Computed values

At the r2SCAN+rVV10 level, orthorhombic CrScTe$_4$ (Imma, No. 74) shows a V/N of 28.4 Å³/atom. According to r²SCAN, tetragonal B$_2$CuRh$_5$Y$_2$ (P4/mbm, No. 127) has a V/N of 14.0 Å³/atom.